Calculated properties

Crystal  Symmetry  Case  Functional  Result
Ta2C  P-3m1  B diffusing interstitially, highest-energy transition state of 3D migration, B with 6 Ta and 1 C neighbors, host C off-site  r²SCAN  shortest B-Ta distance 2.17 Å; shortest B-C distance 2.67 Å; distance of B from the nearest ideal Ta site (an occupied one) 2.10 Å; distance of B from the nearest vacated C site 2.4 Å
Ta  Im-3m  B migration by the interstitial mechanism, at the highest saddle for diffusion in three dimensions, B next to 4 Ta  r²SCAN  shortest B-Ta distance 2.13 Å; distance of B from the nearest ideal Ta site 1.85 Å; length of B's hop 1.65 Å